[DFT (PBEsol)] F on C's site in a stack of monoclinic HfO₂(001) between Ti₃AlC(001) electrodes, 2.1 Å into the electrode, measured from interface 1, bonded to 6×Ti, 7.5×10¹³/cm² (remark: one site in one model; includes a wider rearrangement of the stack; not checked against measurements): formation energy at the electrode's Fermi level (against F2 molecules and graphite) = -1.08 eV
[DD-PBE0] interstitial H in amorphous In-Ga-Zn oxide (In:Ga:Zn = 5:1:6), Fermi level at the conduction band minimum, against ½H2 (remark: a learned potential made the glass; not checked against measurements): spread (σ) between samples of the formation energy at the lowest-energy site, charge state +1 = 0.15 eV, standard deviation σ over samples of the formation energy E_f(q = -1) at each sample's most stable site, with q = -1 limited to hydride geometries = 0.19 eV
[DFT (PBEsol)] o-Hf₀.₅Zr₀.₅O₂ (Pca2₁, polar), uniform cation-plane-crossing switching path through Pbcm (oxygen crosses), (001) film, ε_biax = -2%, one quasirandom Hf₁₆Zr₁₆O₆₄ cell (remark: not checked against measurements): polarization switching barrier = 148.5 meV per formula unit, Ps = ΔP/2 along the c axis = 65.7 μC/cm²
[HISS] an interstitial O2 molecule in amorphous In-Ga-Zn oxide (In:Ga:Zn = 1:3:6), at a site beside a void where it rests at charge 0 as a triplet O2 molecule, with O bonded to Zn at 2.32 Å, and O bonded to no metal (remark: a learned potential made the glass; not checked against measurements, and a related check on crystals missed; one site in one model): E_CBM - E(0/-1) = 1.71 eV